First-principles data

## α-cristobalite SiO2(101) with 4.9 single silanols per nm², O atom (in C9H17HfN2O3; bonded to O and C; accepting an H bond from O) of the adsorbed product of the step O-Hf(C5H5)(NMe2)2* + O3 → O-Hf(NMe2)2(C5H5O3)* (earlier: HfCp(NMe2)3 binds at O-H and loses NMe2 as HNMe2), coverage 0.61 per nm²
r2SCAN on r2SCAN+rVV10 geometries results
remark: the product may have lower forms; less sure, as electrons probably drifted into a level that the hole pulls down
Bader charge on O in the core-hole state, including the charge of the hole: -0.33 e
Bader electron gain ΔN of the adsorbate in response to core ionization (overestimates the transferred charge): 0.09